Simulation summary

formula	space group	system	theory	result
Pb2Cd2PSb3	C2, #5	-	r2SCAN	atomic volume 34.0 Å^3/atom
Zn2Pt2CuLa	Cccm, #66	-	SevenNet-0 (machine-learned potential)	E_form -0.69 eV per atom
TaCu3	P4/mmm	on the lattice of FeCu3	vdW-DF-cx	density of states within about 0.4 eV of the Fermi energy 1.299 states/eV per atom
VSiC2	R3m, #160	-	PBEsol	ρ_0λ averaged over transport directions 13.69 10⁻¹⁶ Ω m²; (ρλ)_ab 15.83 10⁻¹⁶ Ω m²; ρλ figure of merit for c-axis transport 10.78 10⁻¹⁶ Ω m²; Poisson's ratio ν_H in the Hill approximation 0.306; longitudinal wave velocity of the polycrystalline aggregate 9.249 km/s; transverse acoustic velocity v_T in polycrystalline form 4.889 km/s